DFT results

According to r2SCAN, Ba2MgAg3Zn4 [P-4m2] has an average DOS within approximately ±0.4 eV of the Fermi level of 0.551 states/eV per atom.
At the r2SCAN level, In4Sn2GaBi [P-4m2] shows an average DOS within approximately ±0.4 eV of the Fermi level of 0.489 states/eV per atom.